r2SCAN meta-GGA gives the (100) surface of KLaNb2O6 [I-42m] (5.6 Å film) a surface energy σ of 1.27 J m-2.
SevenNet-0 (machine-learned potential) gives the (010) facet of Ca2PdAu [No. 11] (6.7 Å film) a surface energy σ of 0.61 J m-2.